formula & space group & system & method & remark & top zone-centre optical mode [1/cm] \\
\hline
Ir2RhAl3 & Cmmm, #65 & - & DFT-HSE06 & without LO-TO splitting & 373 \\
C11b Cr2Al & - & -1.6% biaxial strain in the (110) plane & DFT-r2SCAN & without LO-TO splitting & 412 \\
Cu2InGaO4 & P2/m, #10 & - & DFT (LDA) & without LO-TO splitting & 713 \\
Sr3Al2As3P & C2, #5 & +1.2% uniaxial strain along [100] & DFT-PBEsol & without LO-TO splitting & 387 \\
Li2PtSb & F-43m & - & PET-OMAD-S (machine-learned potential) & without LO-TO splitting & 369 \\
RbK3Na2P2 & P3m1, #156 & on the lattice of RbK3Na2As2 & LC-ωPBE & without LO-TO splitting & 197 \\
Ti2SiC & P4/mmm, #123 & -0.5% uniaxial strain along [100] & DFT-r2SCAN & without LO-TO splitting & 546 \\
TiAuIn2 & P4/mmm, #123 & -3.6% uniaxial strain along [001] & DFT-PBEsol & without LO-TO splitting & 232 \\
β-MoNi4 & - & +1.5% biaxial strain in the (001) plane & DFT-r2SCAN & without LO-TO splitting & 256 \\
HfRu2B2 & I4/mmm, #139 & at 4 GPa & DFT-HSE06 & without LO-TO splitting & 490 \\
TaRuAl & P-62m & - & DFT-PBEsol & without LO-TO splitting & 359 \\
CaPtGe & Imm2, #44 & at 1.5 GPa & DFT-PBEsol & without LO-TO splitting & 240 \\
NbO2F & Cc & - & HSE06+D3(BJ) & without LO-TO splitting & 1038 \\
NbMoPt4 & Pmmm & - & PET-MAD-S 1.6 (machine-learned potential) & without LO-TO splitting & 208 \\
TiMnSb & P4/nmm, #129 & - & DFT-r2SCAN & without LO-TO splitting & 317 \\
FePt2Ni & P4/mmm, #123 & -1.5% uniaxial strain along [001] & DFT-PBEsol & without LO-TO splitting & 240 \\
Al4P3As & P3m1, #156 & - & SevenNet-l3i5+D3(BJ) (machine-learned potential) & without LO-TO splitting & 429 \\
Cu2MnSiSe4 & I-42m & +1.6% biaxial strain in the (001) plane, other dimensions held & DFT-r2SCAN & without LO-TO splitting & 386 \\
LaBr2 & R3m & +2.4% biaxial strain in the (0001) plane & r2SCAN+D3(BJ) & without LO-TO splitting & 173 \\
B2NP & P3m1 & at 4 GPa & DFT-PBEsol & without LO-TO splitting & 978 \\
InGa4AlSb6 & P3m1, #156 & -3% uniaxial strain along [11-20] & DFT-PBEsol & without LO-TO splitting & 321 \\
SrAuZn2Sn & Imm2, #44 & - & PET-MAD-S 1.6 (machine-learned potential) & without LO-TO splitting & 184 \\
Ba2TiPtO6 & Fm-3m, #225 & - & DFT (LDA) & without LO-TO splitting & 771 \\
Mg2PbS3 & P-3m1, #164 & - & DFT-PBEsol & without LO-TO splitting & 343 \\
CaPdGa2Si & I4mm & - & PET-OMat-S (machine-learned potential) & without LO-TO splitting & 337 \\
Mg2HgZnS4 & P-4m2, #115 & - & PET-MAD-S 1.6 (machine-learned potential) & without LO-TO splitting & 399 \\
CuRh3 & I4/mmm, #139 & - & DFT-HSE06 & without LO-TO splitting & 252 \\
TaWGeSi3 & P4mm & +1.6% biaxial strain in the (100) plane, other dimensions held & DFT-r2SCAN & without LO-TO splitting & 365 \\
CaLaNS & R3m & - & PET-MAD-S 1.6 (machine-learned potential) & without LO-TO splitting & 386 \\
AuAsS & Pnma & - & PET-OMAD-S (machine-learned potential) & without LO-TO splitting & 347 \\
Ti2VSn & P4/mmm, #123 & - & DFT-PBEsol & without LO-TO splitting & 283 \\
Ti2GeN & R-3m & - & PET-OMAD-S (machine-learned potential) & without LO-TO splitting & 602 \\